Computed values

1. RuTiSr2O6 (Fm-3m): PBEsol (remark: doubtful: two programs disagree under PBEsol) density of states N(E) averaged over approximately E_F ± 0.4 eV 0.312 states/eV per atom
2. benitoite-type BaSi4O9, bismuth substitutional on silicon (6-fold site), 1 out of 8: vdW-DF-cx ΔE_sub 6.94 eV
3. Al3Ir (P63/mmc), antimony substitutional on iridium, with 5.56% antimony: EV93 density of states N(E) averaged over approximately E_F ± 0.4 eV 0.246 states/eV per atom
4. Cd6S2Se3Te(10-10) (P31m), d_slab = 19.3 Å: PBEsol surface energy 0.33 J/m^2
5. HfZr3Se8 (R-3m): rev-vdW-DF2 calculated E_g 0.27 eV
6. CuV3(010) (Cmmm), d_slab = 3.9 Å: PBEsol electron work function 4.36 eV
7. VTaCs2Cl12 (P2/m): vdW-DF-C09 (remark: doubtful: it relaxed to a cell whose proportions differ from the given one's by over 8%) average electron effective mass 1.43 mₑ
8. MnLiO2 (Fddd), lead substitutional on lithium, 1 out of 8: BLYP (remark: doubtful: it includes the strain energy of another functional's geometry) ΔE_sub 5.36 eV